[PET-OMat-S (machine-learned potential)] Li4WO4 [I4/m]: bulk modulus = 77 GPa
[LDA] fcc Rh: bulk modulus = 313 GPa [experiment: bulk modulus 270.4 GPa (measurement temperature between 1 and 300 K)]
[GGA-PBE] wurtzite CdSe [P63mc]: bulk modulus = 45 GPa [experiment: bulk modulus 53.7 GPa (wurtzite)]
[PET-OMat-S (machine-learned potential)] InGa2N3 [Imm2]: bulk modulus = 147 GPa
[PET-OMAD-S (machine-learned potential)] tantalum niobium phosphide (TaNbP2) [Imm2]: bulk modulus = 187 GPa
[r²SCAN] CsCl-type ScAl: bulk modulus = 81 GPa
[PET-OMAD-S (machine-learned potential)] zirconium tantalum carbide (ZrTa5C6) [P2/m]: bulk modulus = 292 GPa
[revPBE] In3AsSb2 [Imm2]: bulk modulus = 38 GPa
[r²SCAN] GeSi7 [P-4m2]: bulk modulus = 94 GPa
[GGA-PBEsol] rock-salt GaAs [Fm-3m]: bulk modulus = 85 GPa [experiment: GaAs (F-43m): bulk modulus 75.4 GPa (single crystal, 298 K, from single-crystal elastic constants)]
[PET-MAD-S 1.6 (machine-learned potential)] BaBiO2Cl [Cmcm]: bulk modulus = 41 GPa
[rigid-ion Morse (force field)] CaZnFe4O8 [R3m]: bulk modulus = 181 GPa